{"formula": "Ta2W3N5", "sg": "Amm2", "case": "+1% biaxial strain in the (001) plane", "xc": "r2SCAN meta-GGA", "density of states within about 0.2 eV of the Fermi energy [states/eV per atom]": 0.396, "E(ε) − E(0) [meV atom⁻¹]": 5.075, "average in-plane stress (tensile positive) [GPa]": 7.716}
{"formula": "CoGdPbSi2", "sg": "Aem2, no. 39", "case": "external pressure of 7.5 GPa", "xc": "r2SCAN meta-GGA", "density of states within about 0.2 eV of the Fermi energy [states/eV per atom]": 0.362, "spin polarization near E_F [%]": -0.14, "largest local spin magnetic moment μ_spin [Bohr magnetons]": 6.787}
{"formula": "TaSbRh6", "sg": "P4/mmm", "xc": "WC", "density of states within about 0.2 eV of the Fermi energy [states/eV per atom]": 0.615}
{"formula": "LaAu4Al3", "sg": "P4/mmm", "xc": "r2SCAN meta-GGA", "density of states within about 0.2 eV of the Fermi energy [states/eV per atom]": 0.506, "G_VRH [GPa]": 29.06, "aggregate Young's modulus Y (VRH) [GPa]": 79.60, "C11 [GPa]": 143.0, "C12 [GPa]": 62.25, "C13 [GPa]": 87.22}
{"formula": "CdZnSe2", "sg": "P4/mmm", "xc": "r2SCAN meta-GGA", "density of states within about 0.2 eV of the Fermi energy [states/eV per atom]": 0.262, "mean magnitude of the group velocity on the Fermi surface [10⁵ m/s]": 3.474}
{"formula": "Al3GaLa2Pt4", "sg": "P-4m2, no. 115", "xc": "AM05", "density of states within about 0.2 eV of the Fermi energy [states/eV per atom]": 0.781}
{"formula": "HfSbV", "sg": "I4/mmm, no. 139", "case": "ε_biax = +0.5% in the (110) plane", "xc": "r2SCAN meta-GGA", "density of states within about 0.2 eV of the Fermi energy [states/eV per atom]": 0.515, "E(ε) − E(0) [meV atom⁻¹]": 1.023, "average in-plane stress (tensile positive) [GPa]": 1.668}
{"formula": "Se6TaW2", "sg": "Cm, no. 8", "xc": "optB88-vdW", "density of states within about 0.2 eV of the Fermi energy [states/eV per atom]": 0.383}
{"formula": "ZrMoSnSe6", "sg": "P3m1", "xc": "rev-vdW-DF2", "density of states within about 0.2 eV of the Fermi energy [states/eV per atom]": 0.271}
{"formula": "Ge5Nb2SiTa", "sg": "C2, no. 5", "case": "ε_biax = +1.2% in the (001) plane", "xc": "r2SCAN+SOC", "density of states within about 0.2 eV of the Fermi energy [states/eV per atom]": 0.354}
{"formula": "YIr2B2", "sg": "Fddd", "xc": "r2SCAN meta-GGA", "density of states within about 0.2 eV of the Fermi energy [states/eV per atom]": 0.425}
{"formula": "Ni4Y3Zn2", "sg": "C2/m, no. 12", "xc": "DFT (PBEsol)", "density of states within about 0.2 eV of the Fermi energy [states/eV per atom]": 0.568}
{"formula": "S6Ta3W", "sg": "R3, no. 146", "xc": "r2SCAN+rVV10", "density of states within about 0.2 eV of the Fermi energy [states/eV per atom]": 0.549}
{"formula": "Ti3AuIn2", "sg": "P4/mmm", "case": "on the lattice of Sc3AuIn2", "xc": "DFT-LDA", "density of states within about 0.2 eV of the Fermi energy [states/eV per atom]": 1.454, "largest local spin magnetic moment μ_spin [Bohr magnetons]": 0.000}
{"formula": "FeMn3Pd3Pt", "sg": "Pmm2, no. 25", "xc": "DFT (PBEsol)", "remark": "not the ground state", "density of states within about 0.2 eV of the Fermi energy [states/eV per atom]": 0.925, "spin polarization near E_F [%]": -30.36, "largest local spin magnetic moment μ_spin [Bohr magnetons]": 3.677}
{"formula": "CrCu5", "sg": "P4/mmm", "xc": "mBEEF", "remark": "not the ground state; doubtful", "density of states within about 0.2 eV of the Fermi energy [states/eV per atom]": 0.535}